| Compound | Symmetry | Method | avg. Bader vol. (Y) [Å^3] | avg. Bader vol. (Ni) [Å^3] | avg. Bader vol. (Zn) [Å^3] |
|---|---|---|---|---|---|
| cubic Ni6Y12Zn | Im-3 | DFT-r2SCAN | 20.3 | 25.6 | 41.1 |